First-principles data

a-HfO2 with an OH site density of 6.7 sites/nm², reaction O-H* + Hf(NMe2)4 → O-Hf(NMe2)3* + HNMe2 (Hf(NMe2)4 = tetrakis(dimethylamido)hafnium) at a full inhibitor layer of CF3COOH (bound by CF3COOH + OH* → C2O2F3* + H2O; 4.2 per nm²), less one molecule per cell,, 1.19 nm² slab cell, gas phase at 10 Pa; transition-state theory on optB88-vdW//r²SCAN+rVV10 (remark: not checked against measurements; from a constrained structure, not a true saddle; one patch of a glass that a learned potential made; with estimated vibrations); log10 of the net rate per site in s⁻¹ at 150 °C, ignoring competing reactions: 1.1; log10 of the net rate per site in s⁻¹ at 250 °C, ignoring competing reactions: -0.1; log10 of the net rate per site in s⁻¹ at 350 °C, ignoring competing reactions: -1.0
reaction 2 RuCp2(g) + 6 SiH3Cl(g) → Ru2Si3(s) + 3 SiCl2(g) + 10 C2H2(g) + 9 H2(g); r²SCAN+rVV10//rev-vdW-DF2 (remark: this method missed its lab check, putting depositions too far uphill); E_elec(products) − E_elec(reactants): 23.69 eV; free energy of reaction, ΔGr, at 200 °C and a partial pressure of 1 bar for each gas: 12.41 eV; free energy of reaction, ΔGr, at 300 °C and a partial pressure of 1 bar for each gas: 10.32 eV; free energy of reaction, ΔGr, at 400 °C and a partial pressure of 1 bar for each gas: 8.22 eV
tetragonal HfCd in P4/nmm, tetragonal, relaxed using the r2SCAN functional; r²SCAN + Boltzmann transport with a constant mean free path (remark: this method missed its lab check); apparent charge-carrier density from the modulus of the mean Hall constant at 295 K: 1.89 ×10²² cm⁻³; μH/λ at 295 K (mean free path λ in nm): 2.15 cm²/Vs
wurtzite AlN containing 4.17 at.% chromium relative to total cations, fully relaxed, single Al46Cr2N48 SQS; r²SCAN+rVV10; effective coordination number of aluminum: 4.0; average length of bonds to Al: 1.890 Å; effective coordination number of chromium: 4.0; average length of bonds to Cr: 1.965 Å; effective coordination number of nitrogen: 4.0; average length of bonds to N: 1.892 Å
interstitial H in amorphous In-Ga oxide (In:Ga = 1:2), charge +1, as a hydroxyl whose O is bonded to Ga at 1.90 Å, Ga at 1.95 Å, with the next O 1.64 Å from H; r2SCAN meta-GGA (remark: a learned potential made the glass; this method's wavenumbers just missed their lab check); harmonic wavenumber of the O–H stretching mode: 2981 cm^-1; R_O-H: 1.002 Å; net charge on H by Bader partitioning: 0.63 e
B in place of one Nb atom 3.3 Å below the Si-terminated NbSi2(10-12) surface, B relaxes off the site; r²SCAN+rVV10 on rescaled rev-vdW-DF2 geometries (remark: the same calculation in rev-vdW-DF2 missed its lab check on pure metals; metastable, as the impurity lies lower away from the site); formation energy of substitutional B at the Nb site relative to BH3(g) − 3/2 H2(g) and Nb(s): 3.18 eV
rocksalt (RS) GaN supercell with 12.5 substitutional Zn atoms per 100 cation sites and 4.17 compensating vacancies per 100 N sites, fully relaxed, single Ga42Zn6N46 SQS; r2SCAN meta-GGA (remark: the same calculation in r2SCAN+rVV10 missed its lab check); energy referenced to the wurtzite polymorph: 801.2 meV per formula unit
gas-phase reaction SiH3OCH(CH2N(CH3)2)(CH3) → Hdmap + SiH2, Hdmap: 1-dimethylamino-2-propanol; rev-vdW-DF2//PBE0-D3(BJ) (remark: the same calculation in ωB97M-V missed its lab check on main-group barriers; the saddle lies below the separated products); single-step activation enthalpy at 298 K: 230.3 kJ/mol
silicon (100)-(2×1) surface with one OH group and one hydrogen atom per dimer and the groups lined up on one side of the row, band of the bend of OH bonded to Si (2 modes per cell) at the reacting site before the step O-H* + MoO2Cl2 → O-MoO2Cl* + HCl, slab model with a cell area of 1.2 nm²; r²SCAN+rVV10; intensity-weighted centroid of the harmonic frequencies: 894 cm^-1; harmonic band position after H → D exchange: 653 cm^-1
reaction Si2H6* + Br* → SiH3SiH2* + HBr* on Si-terminated Mo3Si(110); rev-vdW-DF2 (remark: this method missed its lab check; an adsorbate has partly split); activation energy relative to the separately adsorbed reactants: 0.97 eV
clean Ru(0001) surface, reaction HfCl4 → HfCl3* + Cl* at a full inhibitor layer of pivalic acid (bound by tBuCOOH → C5H9O2* + ½ H2; 3.8 per nm²), 1.57 nm² periodic slab model; r²SCAN+rVV10 (remark: not checked against measurements); ΔE_rxn (separated reactants → adsorbed products): -1.82 eV
gas-phase reaction Zn(thd)2 → Zn(thd) + thd, thd: 2,2,6,6-tetramethyl-3,5-heptanedionato; PBE0-D3(BJ); Zn-O bond distance to the departing ligand in the reactant complex: 1.931 Å; total Wiberg-Mayer bond order to the dissociating ligand: 0.42; q_Bader(LG), reactant (LG = leaving group): -0.69 e; vertical electronic dissociation energy (unrelaxed fragments): 473 kJ/mol